Computed values

An ordered monolayer of the thiol C12H10S (R-SH → RS* + ½ H2, R = biphenyl-4-yl) on clean ruthenium (0001) surface (surface density 4.54 molecules per nm², 2 in each cell) was studied in BEEF-vdW on rev-vdW-DF2 geometries (remark: not checked against measurements), where its grafting energy per molecule from the vapour onto the ungrafted surface (favourable when negative) equals -2.06 eV and its work function of the surface without the monolayer equals 5.23 eV.

As on Si's site in Si2ON2 in Cmc21 was studied in r2SCAN with HSE06 band edges (remark: a charge may not be stable; an unsure finite-size correction; the carriers may be the host's own; the host's gap may be too narrow; this method missed its lab check), where its (4−/3−) transition level above the valence band equals 6.51 eV and its (4−/3−) transition level below the conduction band equals 0.10 eV.

gaseous TiCl2Br (name: bromodichlorotitanium) was studied in B2GP-PLYP-D3(BJ)//ωB97X-D3(BJ) (remark: not checked against measurements), where its AIE equals 8.60 eV, its E(neutral) − E(anion) with both at the neutral equilibrium geometry equals 1.65 eV, its adiabatic electron affinity E_ea equals 2.07 eV and its vertical detachment energy (VDE) of the anion equals 2.52 eV.

gaseous NiBr⁺ (triplet, cation of: nickel monobromide) was studied in ωB97X-D3(BJ) (remark: a ground state's spin is unsure), where its r(Ni-Br) equals 2.173 angstrom.

A pair made of a N vacancy defect and Ge substituting for Si in β-Si3N4 (N sublattice position coordinated by 3 Si atoms, mean separation 1.74 Å, total spin magnetization 0 μB (charge state +1), 1 μB (charge state 0), metastable state of the 0 defect) was studied in DD-r2SCAN (remark: such values missed their lab check), where its emission FWHM at 0 K for electron capture in charge state +1 equals 0.53 eV and its luminescence band width at 0 K for capture of a hole by the defect with charge 0 equals 0.53 eV.

Within r2SCAN+rVV10, CH2F2 on hydroxylated monoclinic ZrO2(-111) with 4.5 bridging OH per nm² (undissociated, 0.75 molecules/nm²) is found to have a shortest F(adsorbate)-Zr(surface) bond length of 2.52 angstrom, a largest Δd(C-F) on adsorption of 0.029 angstrom and a largest Δd(C-H) on adsorption of -0.006 angstrom.

Decohesion at a (111) layer of copper atoms substituting for platinum in Pt in Fm-3m (3.72 Cu atoms/nm² (1 per 4 primitive surface cells), charge-neutral supercell, cleaved between atomic layers 2.27 Å apart) was studied in r²SCAN (remark: a lower, probably false magnetic state was set aside), where its unrelaxed separation energy at an opening displacement of 0.25 Å equals 0.350 J m⁻², its unrelaxed separation energy at an opening displacement of 0.45 Å equals 0.898 J m⁻², its unrelaxed separation energy at an opening displacement of 0.65 Å equals 1.467 J m⁻², its unrelaxed separation energy at an opening displacement of 0.9 Å equals 2.082 J m⁻², its unrelaxed separation energy at an opening displacement of 1.4 Å equals 2.901 J m⁻² and its unrelaxed separation energy at an opening displacement of 2.2 Å equals 3.450 J m⁻².

Within r2SCAN ΔSCF, an O atom (bonded to 3 Hf at 2.11 to 2.25 Å and 2 Ru at 2.22 to 2.42 Å; 1.9 Å into the amorphous HfO2 from the electrode's outer plane) in a stack of amorphous HfO2 film between (0001)-oriented ruthenium electrodes (remark: atoms' shifts narrowly missed their lab check; one small model of the interface; the stack has a lower, rebuilt form; the shift's zero is unsure by a few tenths of an eV) is found to have an E_B − ⟨E_B⟩ for O 1s (average taken in amorphous HfO2, 3–5.5 Å from the metal) of 0.53 eV.

The (111) coherent twin boundary in C in Fd-3m (at a hole carrier density n_h of 2×10^20 cm^-3) was studied in PBEsol on r2SCAN geometries (remark: not checked against measurements), where its fault energy per unit area equals 97.5 mJ/m².

Within RPBE, Ni migration by the vacancy mechanism in Ta in Im-3m (path: the lowest for long-range travel, on Ta's site, paired with a vacancy of Ta) (remark: the same calculation in PBEsol missed its lab check) is found to have a pressure derivative of the migration barrier, dE_m/dP of 2.6 Å^3, a minimum ∂E_m/∂ε_biax over orientations, (110) plane, tensile strain positive of -49 meV/%, a biaxial strain sensitivity of the activation energy for migration, (110) plane, tension positive, signed maximum over orientations of -11 meV/% and a dE_m/dε (uniaxial stress ∥ [100], tensile ε > 0) of -7 meV/%.

Lu3Os in Pnma (axes c < a < b) was studied in r²SCAN, where its unit-cell edge length a equals 7.266 angstrom, its lattice parameter b equals 8.749 angstrom and its c equals 6.128 angstrom.

Cl interstitial defect in a low-density amorphous InGaZnO4 network (5.24 g cm⁻³) (position occupied in the -1 charge state by chloride, with Zn–Cl bond distances of 2.37 and 2.53 Å, ε_F at the CBM, Cl chemical potential taken from ½Cl2) was studied in HSE (remark: a learned potential made the glass; not checked against measurements; one site in one model), where its defect formation energy, q = -1 equals -1.99 eV.

The reaction O-H* + MoO2Br2 → O-MoO2Br* + HBr on native oxide of tungsten, modeled as amorphous WO3 with 4.1 OH per nm² (1.46 nm² supercell, gas pressure 10 Pa) was studied in transition-state theory on r2SCAN+rVV10 (remark: this method missed its lab check on sticking probabilities; one patch of a glass that a learned potential made), where its Arrhenius activation energy at 250 °C, relative to the adsorbed state equals 0.51 eV, its log10(ν / s⁻¹) of the reaction out of the adsorbed state at 250 °C equals 12.1, its log10 of the rate constant from the adsorbed state in s⁻¹ at 250 °C equals 7.2, its lg(k_rev/s⁻¹), T = 250 °C equals 10.2 and its log10 of the reaction probability per surface collision at 250 °C equals -3.6.

Within HSE06-D3(BJ)//r2SCAN+rVV10, the reaction Mo(CO)6 → Mo(CO)5* + CO at a full inhibitor layer of bis(dimethylamino)dimethylsilane (bound by SiMe2(NMe2)2 + H* → SiC4H12N* + C2H7N; 1.8 per nm²) on amorphous Al2O3 with 7.2 OH per nm² (1.11 nm² cell) (remark: not checked against measurements; one patch of a glass that a learned potential made; the slab has a lower form) is found to have a ΔE‡ relative to the separated reactants of 0.98 eV, a ΔE‡ (from the adsorbed state) of 1.57 eV, a ΔE_rxn (separated reactants → adsorbed products) of 0.33 eV and an E(separated products) − E(separated reactants) of 0.58 eV.

The etch step F2(g) → F (near the surface, with no covalent bond to it) + F (on its neighbour Si), with the surface's C-Si parted (the first reaction of F2 near the C-Si back bond of (*Si)3CF) on 4H-SiC(000-1), with one F on each top C atom (0.98 nm² cell) was studied in rev-vdW-DF2//r2SCAN+rVV10 (remark: r2SCAN+rVV10 missed its lab check on barriers; another bond may react more easily; on the hexagonally stacked one of this polytype's two terraces), where its ΔE‡ relative to the adsorbed state equals 0.96 eV, its saddle-point energy relative to the separated reactants equals 0.90 eV, its E_a,rev equals 1.25 eV and its overall activation energy, taken as the largest climb from any state to a later one equals 0.96 eV.

gaseous SO2Cl2⁻ (doublet, anion of: sulfuryl chloride) was studied in ωB97X-D3(BJ), where its zero-point vibrational energy equals 0.277 eV, its lowest harmonic vibrational wavenumber equals 91 1/cm and its largest harmonic wavenumber equals 1364 1/cm.

Within ωB97M-V//ωB97X-D3(BJ), loss of a neutral O atom from gaseous LaO⁻ to give La⁻ (remark: not checked against measurements; an atom's spin-orbit lowering may be too small; the ion may have a lower form) is found to have a fragmentation energy at 0 K of 8.47 eV.

the Li + V system (two neutral atoms in free space) (lowest state found, E(AB) − E(A) − E(B)) was studied in scalar-relativistic CCSD(T) (remark: not checked against measurements; less sure, as one determinant describes the pair poorly), where its pair potential V(r) at r = 1.6 Å equals 1.634 eV, its pair potential V(r) at r = 1.8 Å equals 0.368 eV, its pair potential V(r) at r = 2 Å equals -0.352 eV and its pair potential V(r) at r = 2.2 Å equals -0.732 eV.

The reaction O-H* + HfCp(OMe)3 → O-Hf(C5H5)(OMe)2* + MeOH (HfCp(OMe)3 = (cyclopentadienyl)trimethoxohafnium) on wurtzite-type CoO(0001) surface with a bridging OH coverage of 5.7 nm⁻² (model of the native oxide of Co) (1.40 nm² supercell, gas pressure 10 Pa) was studied in transition-state theory on rev-vdW-DF2//r2SCAN+rVV10 (remark: not checked against measurements; this method nearly closes the oxide's gap), where its Arrhenius desorption energy E_des of the gaseous product, T = 250 °C equals 0.58 eV and its 250 °C desorption rate constant of the gaseous product, as log10(k/s⁻¹) equals 11.4.

the gas-phase dissociation SnCl3(OMe) → SnCl2(OMe) + Cl was studied in PBE0-D3(BJ)//ωB97X-D3(BJ) (remark: not checked against measurements), where its D_0 equals 3.50 eV.

interstitial H near the interface of Al2O3 on As-terminated In0.5Ga0.5As(001) (1.3 Å into the In0.5Ga0.5As from interface 2, the lower As-terminated (001) face of In0.5Ga0.5As against Al2O3, bonded to 1 As at charge +1, bonded to 1 As at charge -1, Fermi level at the VBM of In0.5Ga0.5As, against H2 molecules) was studied in HSE (remark: one site in one model; a charge may be bound only by the small cell; not checked against measurements), where its formation energy (q = 0) equals 0.11 eV.

Within r²SCAN, a Si vacancy near the interface of SiO2 on 4H-SiC(11-20) (5.3 Å into the 4H-SiC from interface 2, at a site bonded to 4 C, Fermi level at the VBM of 4H-SiC, against Si) (remark: one site in one model; the defect moves or rebonds away from this site; not checked against measurements) is found to have a formation energy (q = +2) of 4.83 eV, a formation energy (q = +1) of 5.72 eV and a formation energy (q = 0) of 7.23 eV.

gaseous ZnCl(SMe2) (name: chloro(dimethyl sulfide)zinc) was studied in ωB97M-V//ωB97X-D3(BJ) (remark: not checked against measurements), where its electron affinity (adiabatic, anion in loosely held pieces) equals 1.92 eV.

A surface O atom (bonded to Si, and to Mo of the adsorbate; 0.5 Å below the adsorbate-free surface's top heavy atom; one of 2 alike) beside the adsorbed product of the step O-H* + O-MoOCl3* → (O)2MoOCl2* + HCl (earlier: MoOCl4 binds at O-H and loses Cl as HCl) on SiO2 (amorphous, 4.1 surface OH per nm²) (θ = 0.69 nm⁻²) was studied in r2SCAN on r2SCAN+rVV10 geometries (remark: one small patch, and a learned potential made the glass; the surface is metastable, as it has a lower form; the product may have lower forms), where its ground-state Bader charge of O equals -1.29 e, its final-state Bader charge of O, including the core-hole charge equals -0.80 e and its full span of initial-state O 1s XPS shifts within the set of like atoms (highest − lowest) equals 0.12 eV.

The ligand transfer F* + HCl → Cl* + HF, which hands Cl to a top In atom (originally bonded to 6 F) on InF3 surface with (01-12) orientation (surface unit cell of 1.17 nm²) was studied in r2SCAN+rVV10, where its d(Cl–In) of the new bond in the product equals 2.55 angstrom.

Within ωB97M-V//ωB97X-D3(BJ), gaseous TiF (name: titanium monofluoride) is found to have a proportion of Ti 4s character in the vertically ionised molecular orbital of 83 %, a proportion of Ti 3d character in the vertically ionised molecular orbital of 10 %, a weight of the vertical-ionisation hole orbital outside the span of the occupied free-atom shells of 7 % and a √⟨r²⟩ of the orbital emptied upon vertical ionization of 1.9 angstrom.

the neutral aqueous hydrolysis of SiH3-F at the Si–F bond (in neat water with 3 additional explicit waters, associative route) was studied in PBE0-D3(BJ)/SMD//B3LYP-D4 (remark: this method missed its lab check; the change with temperature is unreliable), where its log10(k_Eyring/s⁻¹) per bond at 80 °C in pure water equals 3.3 and its log10(k_Eyring/s⁻¹) per bond at 160 °C in pure water equals 3.7.

Within GGA-PBEsol, cluster of 3 Pd atoms on Cu(100) (best structure from the search, no reaction with the substrate) (remark: the same calculation in r2SCAN+rVV10 missed its lab check) is found to have an E_b = [n E_adatom/slab − E_cluster/slab − (n − 1) E_slab]/n of 0.22 eV, an E_detach (one atom to an isolated adatom) of 0.37 eV, an energy per atom relative to the bulk metal of 0.31 eV and a per-atom atomization energy of the supported cluster, to free atoms and the bare surface of 4.13 eV.

Within HSE06 ΔSCF, an O atom (bonded to 3 Al at 1.78 to 1.84 Å; 5.0 Å into the amorphous Al2O3 from the interface) in a stack of a-Al2O3/ZnO(11-20) heterostructure (remark: atoms' shifts narrowly missed their lab check; one small model of the interface; includes this model's interface dipole) is found to have an O 1s core-level shift with respect to the mean binding energy in the ZnO interior of 0.02 eV.

Within r2SCAN+rVV10, an isolated W adatom on W(110) with in-surface Ta at a concentration of 1/4 ML (remark: not checked against measurements; the added element's arrangement is assumed) is found to have an E_d (hopping, easiest direction) of 1.610 eV.

planar-constrained hexagonal h-GaN with 50% of the cations replaced by Y (fully relaxed, single Ga24Y24N48 SQS) was studied in r2SCAN+rVV10 (remark: not checked against measurements), where its cell parameter a equals 3.661 angstrom and its lattice parameter c equals 4.840 angstrom.

Within rev-vdW-DF2, NH-covered Si-terminated ZrSi2(021) (c < a < b setting) (0.92 nm² surface supercell) (remark: the surface itself rearranges; at best metastable in rev-vdW-DF2) is found to have a surface work function at 18.6 adsorbates/nm² of 5.59 eV and a mean atoms-in-molecules (Bader) net charge per adsorbate at 18.6 per square nanometre of -1.37 e.